With DFT (r2SCAN), we obtain for the (331) surface of Li2PtAl (space group F-43m) a γ<sub>surf</sub> of 1.05 J m⁻².

With VASP (PBE+U), we obtain for Sr in a 10 nm thick Ga<sub>18</sub>In<sub>18</sub>N<sub>36</sub> layer a trap energy E<sub>T</sub> − E<sub>V</sub> of 0.7751 eV, a barrier to non-radiative electron capture of 0.103 eV, a decimal logarithm of the non-radiative Shockley–Read–Hall lifetime of -8.89 s and a η<sub>int</sub> at 1000 A/cm² of 7.46 %.

Calculations on the (100) surface of MoO2Cl2 (space group Cc) with HSE06, with the vacuum from r2SCAN+rVV10 yield a HSE06 ionisation potential (IP) of 8.87 eV and a depth of the HSE06 conduction band edge below the vacuum level at the most stable surface of 5.71 eV.

With our DFT code (PBEsol), we obtain for Cu: the Cu(111) surface with 1 Cu, 2 O and 1 S added, structure eb3f36 an E<sub>rel</sub> (start = 0) of -1.13 eV.

With r2SCAN+rVV10, we obtain for rhombohedral CaCd<sub>4</sub>Cl<sub>10</sub> (space group R-3m) a density of 3.71 g cm⁻³, an E<sub>hull</sub> (compound itself excluded from the hull) of 12 meV atom⁻¹ and an atomization energy per atom of 3.07 eV per atom.

Calculations on Cu with 0.09% Ta, 40 nm grains and Σ5(100) twist boundaries with PBE activation and segregation energies in a Korhonen-type stress, solute and void model yield a base-10 logarithm of the lifetime in hours of 3.11.

Calculations on NpPuAs2 (space group R-3m) with DFT (r2SCAN) yield a volume of 26.4 Å^3/atom.

With DFT (r2SCAN), we obtain for orthorhombic Ni<sub>7</sub>PRhTh<sub>2</sub> (space group Amm2) a formation energy of -0.61 eV per atom.

With G0W0@r2SCAN, we obtain for SrNdGaO4 (space group I4mm) (remark: 4f levels left out) a smallest direct quasiparticle gap from G0W0 on top of r2SCAN of 6.03 eV and an energy of the minimum direct gap above E<sub>g</sub> in r²SCAN-based G₀W₀ of 0.32 eV.

Calculations on KAgCa2Cl6 (space group Pmc21) (element: Ag, temperature: 600, vacancies: 0) with PET-MAD, by classical dynamics (remark: an upper limit) yield a base-10 logarithm of the tracer self-diffusion coefficient of silver (or an upper bound on it) in the perfect lattice at 600 K, from molecular dynamics with a universal machine-learning potential of -6.08 cm²/s and a base-10 logarithm of the silver ionic conductivity (or its upper limit) in the pristine crystal at 600 K from molecular dynamics with a universal interatomic potential of -1.91 S/cm.

With DFT (r2SCAN), we obtain for orthorhombic Al<sub>8</sub>BaSr<sub>3</sub> (space group Pmm2) a density of 3.32 g cm⁻³, an E<sub>hull</sub> (compound itself excluded from the hull) of 9 meV atom⁻¹, an atomization energy per atom of 3.30 eV per atom and a N(E<sub>F</sub>) of 0.14 per eV per atom.

With DFT (r2SCAN), we obtain for tetragonal BaLi<sub>2</sub>Pt<sub>2</sub> (space group I4/mmm) a net spin moment of 0.00 Bohr magnetons per atom.

Calculations on orthorhombic ErGa<sub>4</sub>Rh<sub>2</sub>Sm (space group Amm2) with DFT (r2SCAN) (remark: 4f moments left out) yield a net spin moment of 0.00 Bohr magnetons per atom.

With DFT (r2SCAN), we obtain for cubic B<sub>7</sub>Na<sub>3</sub>O<sub>12</sub> (space group I-43d) a net spin moment of 0.00 Bohr magnetons per atom.

With DD-r2SCANH with spin-orbit coupling, we obtain for monoclinic AlF<sub>4</sub>Tl (space group C2/c) a computed bandgap of 6.74 eV.

With DFT (PBE), we obtain for tetragonal BaCa<sub>2</sub>LaSi<sub>2</sub> (space group P4/nmm) a volume of 30.9 Å^3/atom.

With DFT (r2SCAN), we obtain for orthorhombic LaNaO<sub>6</sub>Ti<sub>2</sub> (space group Pmn2<sub>1</sub>) an equilibrium morphology flatness of 1.04 and an average surface energy γ<sub>avg</sub> of the Wulff particle of 1.13 J m⁻².

Calculations on the (001) surface of BaTaO2N (space group P4/mmm) with r2SCAN+rVV10 (remark: may be polar) yield a γ<sub>surf</sub> of 1.50 J m⁻².

Calculations on TiRu (B<sub>2</sub>) under conditions of ruthenium richness 0 with our DFT code (PBE, five facets) yield a dominant-facet area fraction of 68.3 %, an average WF of 3.42 eV and an average of the surface stress of 2.21 N/m.

Calculations on orthorhombic Ba<sub>2</sub>In<sub>3</sub>LuO<sub>8</sub> (space group Pmc2<sub>1</sub>) with DFT (r2SCAN) yield a formation energy of -2.51 eV per atom.

With PET-MAD, by classical dynamics, we obtain for orthorhombic BaH<sub>4</sub>Mg (space group Cmcm) (element: H, temperature: 600, vacancies: 2) a log₁₀ D<sub>tr</sub> of H (or upper bound) at 600 K for a vacancy fraction of 2% on its sublattice (universal-potential MD) of -6.39 cm²/s, a log10 partial ionic conductivity of hydrogen at 600 K with 2% of H sites unoccupied (MD with a universal ML force field, value or upper bound) of -1.08 S/cm and an activation energy for H diffusion with 2% H vacancies from MD with a universal potential of 0.34 eV.

With r2SCAN+rVV10, we obtain for the (111) surface of Ac3In (space group Pm-3m) an electron work function of 3.05 eV.

Calculations on orthorhombic Br<sub>3</sub>GeRb (space group Pna2<sub>1</sub>) with r2SCAN+rVV10 yield a net spin moment of 0.00 Bohr magnetons per atom.

Calculations on rock-salt CHf with DFT (r2SCAN) yield a net spin moment of 0.00 Bohr magnetons per atom.